Within PBEsol, the Bi_4 cluster on the clean wurtzite ZnO(10-10) surface (putative global minimum, unreacted with the surface) (remark: the same calculation in r2SCAN+rVV10 missed its lab check) is found to have a binding energy per atom against isolated adatoms (positive if bound) of 1.12 eV, an energy to detach one atom as an isolated adatom of 1.73 eV, a binding energy per atom against free atoms (positive if bound) of 2.77 eV and an energy to split into adsorbed clusters of 2 and 2 atoms of 1.11 eV.